Calculated properties

compound; space group; method; long-wavelength limit of the optical refractive index n_∞; optical permittivity ε_opt; 589 nm refractive index; birefringence Δn at long wavelengths; birefringence at 589 nm; reciprocal dispersive power
CoP₂O₆; C2/c, #15; r²SCAN+U shifted to the HSE06 gap; 1.64; 2.68; 1.65; 0.026; 0.028; 71